Q: What does r2SCAN give for a Σ7(0001) twist GB in ruthenium containing interstitial oxygen at site 1 and substitutional phosphorus at the expanded site?
A: The segregation energy per defect is -1.39 eV, the boundary energy is 0.18 J/m² and the excess volume is 0.483 Å.

Task: estimate the r2SCAN (VASP, on a learned potential's structure, cutoff ev: 450, mesh ang: 32) result for a Σ5(210) grain boundary in Cu, second form, with C in hole 2 and O for its roomy atom.
Answer: segregation energy per defect -0.79 eV and boundary energy 0.21 J/m²